compound & case & theory & remark & result \\
\hline
transition state of the gas-phase abstraction Mo((CH3)3CN)2(N(CH3)2)2 + H → Mo(CH3C(CH2)(CH3)N)((CH3)3CN)(N(CH3)2)2 + H2 & doublet path & ωB97X-D3(BJ) & - & length of the breaking C–H bond 1.41 Å; C–H Mayer BO (bond being broken) 0.42; incipient H–H bond length 0.92 Å; MBO(H–H) for the bond being formed 0.57 \\
clean TiN(100) surface & reaction MeSH → CH3S* + H* (by C-H scission, with the H going to the surface's N; MeSH = methanethiol), 1.16 nm² cell & rev-vdW-DF2//r2SCAN+rVV10 & r2SCAN+rVV10 missed its lab check on barriers & activation barrier from the adsorbed state 1.25 eV; apparent activation energy relative to the separated reactants 0.53 eV \\
V_O defect in the interface region of a-Al$_{2}$O$_{3}$ on a-InGaZnO$_{4}$ & 6.4 Å into the amorphous InGaZnO4 from interface 1, total charge 0, reaction: the O vacancy + H2 → 2 H on its cations & HSE06 hybrid DFT & one path at one site in one model; an end point may not be fully relaxed; not checked against measurements & reaction energy 0.54 eV \\
the reaction SiCl3CH3* → CH3* + SiCl3* on Si-terminated CoSi2(111) & - & rev-vdW-DF2 & not checked against measurements & Δ$_{r}$E for separately adsorbed species -0.58 eV \\